| Crystal | System | Method | Remark | ¹¹⁵In NQCC (C_Q) [MHz] | Quadrupole asymmetry parameter η |
|---|---|---|---|---|---|
| a-In–Ga–Zn–O with cation ratio In:Ga:Zn = 1:4:1 | In atom (bonded to 5 O; 3.64 Å from the defect) at an O vacancy (charge 0; the missing O was bonded to 2 Ga; nearest metals Ga at 1.7 Å, Ga at 1.7 Å, Zn at 2.7 Å, Ga at 2.9 Å and Zn at 3.1 Å) | r2SCAN | such values missed their lab check, which had only other elements; a learned potential made the glass | 126 | 0.38 |